Computed values

| Formula | Space group | Method | Formation energy per atom [eV/atom] |
|---|---|---|---|
| GaTiTe3Cl | P-3m1 | r2SCAN+D4 | -0.8 |
| Ga$_7$As$_3$O$_{18}$ | P2$_1$/c | r2SCAN+rVV10 | -1.8 |